First-principles data

compound, space group, method, formation enthalpy [eV per atom]
ZnCd3Te4, P-43m, MACE-MPA-0 (machine-learned potential), -0.49
Y₆Co₃Pd₂AuC₃, No. 12, DFT-PBEsol, -0.59
Zr₂PdS₆, No. 2, DFT-PBEsol, -1.09
CaMgP₂Te₃Se₃, No. 1, r2SCAN+D3(BJ), -0.70